Simulation summary

Q: What does HSE give for Fe on La's site in hexagonal La2O3 (P-3m1) (charge 0, spin 5/2, about C3v symmetry, nucleus: La with 7 O at 2.37 to 2.77 Å, 3.93 Å from the atom with the most spin, mean of 6 alike) (remark: hardly checked against measurements for such a metal; the isotropic part lacks core polarization)?
A: The smallest-magnitude principal value of the HFC tensor A(¹³⁹La) is 2.21 MHz, the intermediate-magnitude principal value of the HFC tensor A(¹³⁹La) is 2.39 MHz and the principal ¹³⁹La hyperfine coupling of largest magnitude is 3.78 MHz.